Calculated properties

With r²SCAN, we obtain for Y3ScAl4 [P4/mmm] a volume-normalized absorption cross section of a small nanosphere in water (400–700 nm) of 13 μm²/μm³ and a volume-normalized absorption cross section of a small nanosphere in water (700–1350 nm) of 3.3 μm²/μm³. With r²SCAN, we obtain for CaMg10Ag2 [Fmmm] a volume-normalized absorption cross section of a small nanosphere in water (400–700 nm) of 12 μm²/μm³ and a volume-normalized absorption cross section of a small nanosphere in water (700–1350 nm) of 2.6 μm²/μm³. Calculations on LaRh2GaGe [I4mm] with r²SCAN yield a volume-normalized absorption cross section of a small nanosphere in water (400–700 nm) of 19 μm²/μm³ and a volume-normalized absorption cross section of a small nanosphere in water (700–1350 nm) of 6.9 μm²/μm³. Calculations on Ca2LaZn6 [P6/mmm] with r²SCAN yield a volume-normalized absorption cross section of a small nanosphere in water (400–700 nm) of 34 μm²/μm³ and a volume-normalized absorption cross section of a small nanosphere in water (700–1350 nm) of 3.5 μm²/μm³. With r²SCAN, we obtain for SrNbRuAs2 [I-4m2] a volume-normalized absorption cross section of a small nanosphere in water (400–700 nm) of 14 μm²/μm³ and a volume-normalized absorption cross section of a small nanosphere in water (700–1350 nm) of 6.2 μm²/μm³. Calculations on ScZrCS [P-6m2] with r²SCAN yield a volume-normalized absorption cross section of a small nanosphere in water (400–700 nm) of 14 μm²/μm³ and a volume-normalized absorption cross section of a small nanosphere in water (700–1350 nm) of 6.5 μm²/μm³. With r²SCAN, we obtain for HfCuSn [P63mc] a volume-normalized absorption cross section of a small nanosphere in water (400–700 nm) of 12 μm²/μm³ and a volume-normalized absorption cross section of a small nanosphere in water (700–1350 nm) of 4.4 μm²/μm³. With r2SCAN+rVV10, we obtain for La6SiP2Se3 [C2/m] a volume-normalized absorption cross section of a small nanosphere in water (400–700 nm) of 11 μm²/μm³ and a volume-normalized absorption cross section of a small nanosphere in water (700–1350 nm) of 14 μm²/μm³. Calculations on Rb2PaW3O12 [R-3m] with r²SCAN yield a volume-normalized absorption cross section of a small nanosphere in water (400–700 nm) of 0.39 μm²/μm³ and a volume-normalized absorption cross section of a small nanosphere in water (700–1350 nm) of 1.4 μm²/μm³. With r²SCAN, we obtain for ScAu5Zn6 [Immm] a volume-normalized absorption cross section of a small nanosphere in water (400–700 nm) of 12 μm²/μm³ and a volume-normalized absorption cross section of a small nanosphere in water (700–1350 nm) of 3.1 μm²/μm³. With r²SCAN, we obtain for Sr2Ir3CuSb4 [P-4m2] a volume-normalized absorption cross section of a small nanosphere in water (400–700 nm) of 27 μm²/μm³ and a volume-normalized absorption cross section of a small nanosphere in water (700–1350 nm) of 7.3 μm²/μm³. Calculations on Nd2Ni7P4 [Pmn21] with r²SCAN yield a volume-normalized absorption cross section of a small nanosphere in water (400–700 nm) of 18 μm²/μm³ and a volume-normalized absorption cross section of a small nanosphere in water (700–1350 nm) of 6.2 μm²/μm³. With r²SCAN, we obtain for Mg5Hf [P4/mmm] a volume-normalized absorption cross section of a small nanosphere in water (400–700 nm) of 8.8 μm²/μm³ and a volume-normalized absorption cross section of a small nanosphere in water (700–1350 nm) of 2.5 μm²/μm³. Calculations on Ag2SnSb [C2/m] with r²SCAN yield a volume-normalized absorption cross section of a small nanosphere in water (400–700 nm) of 12 μm²/μm³ and a volume-normalized absorption cross section of a small nanosphere in water (700–1350 nm) of 3.8 μm²/μm³. With r²SCAN, we obtain for Th2Rh6B [Fm-3m] a volume-normalized absorption cross section of a small nanosphere in water (400–700 nm) of 11 μm²/μm³ and a volume-normalized absorption cross section of a small nanosphere in water (700–1350 nm) of 7.5 μm²/μm³. With r²SCAN, we obtain for WRh6Zn5 [Cmmm] a volume-normalized absorption cross section of a small nanosphere in water (400–700 nm) of 10 μm²/μm³ and a volume-normalized absorption cross section of a small nanosphere in water (700–1350 nm) of 4.4 μm²/μm³. With r²SCAN, we obtain for MoCrNiIr [Pmmm] a volume-normalized absorption cross section of a small nanosphere in water (400–700 nm) of 6.9 μm²/μm³ and a volume-normalized absorption cross section of a small nanosphere in water (700–1350 nm) of 2.6 μm²/μm³. Calculations on CaRu2Zn2B [P4/mmm] with r²SCAN yield a volume-normalized absorption cross section of a small nanosphere in water (400–700 nm) of 16 μm²/μm³ and a volume-normalized absorption cross section of a small nanosphere in water (700–1350 nm) of 9.2 μm²/μm³. With r²SCAN, we obtain for Sc2NiAs2 [P63mc] a volume-normalized absorption cross section of a small nanosphere in water (400–700 nm) of 14 μm²/μm³ and a volume-normalized absorption cross section of a small nanosphere in water (700–1350 nm) of 4.1 μm²/μm³. Calculations on SrAuAl [P4/nmm] with r²SCAN yield a volume-normalized absorption cross section of a small nanosphere in water (400–700 nm) of 20 μm²/μm³ and a volume-normalized absorption cross section of a small nanosphere in water (700–1350 nm) of 5.6 μm²/μm³. With r²SCAN, we obtain for CaAg2Sn [Pmmn] a volume-normalized absorption cross section of a small nanosphere in water (400–700 nm) of 16 μm²/μm³ and a volume-normalized absorption cross section of a small nanosphere in water (700–1350 nm) of 3.2 μm²/μm³. With r²SCAN, we obtain for Cu9ZnAl2 [P4/mmm] a volume-normalized absorption cross section of a small nanosphere in water (400–700 nm) of 26 μm²/μm³ and a volume-normalized absorption cross section of a small nanosphere in water (700–1350 nm) of 0.81 μm²/μm³. With r²SCAN, we obtain for Ag5In2 [Cccm] a volume-normalized absorption cross section of a small nanosphere in water (400–700 nm) of 15 μm²/μm³ and a volume-normalized absorption cross section of a small nanosphere in water (700–1350 nm) of 2.0 μm²/μm³. Calculations on Pd6AuSb2 [C2/m] with r²SCAN yield a volume-normalized absorption cross section of a small nanosphere in water (400–700 nm) of 21 μm²/μm³ and a volume-normalized absorption cross section of a small nanosphere in water (700–1350 nm) of 5.5 μm²/μm³. Calculations on ScCu8Zn4 [I4/mmm] with r²SCAN yield a volume-normalized absorption cross section of a small nanosphere in water (400–700 nm) of 19 μm²/μm³ and a volume-normalized absorption cross section of a small nanosphere in water (700–1350 nm) of 2.6 μm²/μm³. Calculations on Y3RhIn3Ge2 [P-62m] with r²SCAN yield a volume-normalized absorption cross section of a small nanosphere in water (400–700 nm) of 11 μm²/μm³ and a volume-normalized absorption cross section of a small nanosphere in water (700–1350 nm) of 3.0 μm²/μm³. With r²SCAN, we obtain for Y6GeAs2Se3 [C2/m] a volume-normalized absorption cross section of a small nanosphere in water (400–700 nm) of 12 μm²/μm³ and a volume-normalized absorption cross section of a small nanosphere in water (700–1350 nm) of 16 μm²/μm³. Calculations on SrCu2 [P6/mmm] with r²SCAN yield a volume-normalized absorption cross section of a small nanosphere in water (400–700 nm) of 25 μm²/μm³ and a volume-normalized absorption cross section of a small nanosphere in water (700–1350 nm) of 9.3 μm²/μm³. With r²SCAN, we obtain for Cr4RuRh [F-43m] a volume-normalized absorption cross section of a small nanosphere in water (400–700 nm) of 7.1 μm²/μm³ and a volume-normalized absorption cross section of a small nanosphere in water (700–1350 nm) of 2.7 μm²/μm³. Calculations on TiV2C2 [Immm] with r²SCAN yield a volume-normalized absorption cross section of a small nanosphere in water (400–700 nm) of 15 μm²/μm³ and a volume-normalized absorption cross section of a small nanosphere in water (700–1350 nm) of 5.3 μm²/μm³. With r²SCAN, we obtain for Au2PdSn [F-43m] a volume-normalized absorption cross section of a small nanosphere in water (400–700 nm) of 19 μm²/μm³ and a volume-normalized absorption cross section of a small nanosphere in water (700–1350 nm) of 5.7 μm²/μm³. With r2SCAN+rVV10, we obtain for Ba2IrS [P21/m] a volume-normalized absorption cross section of a small nanosphere in water (400–700 nm) of 13 μm²/μm³ and a volume-normalized absorption cross section of a small nanosphere in water (700–1350 nm) of 6.0 μm²/μm³.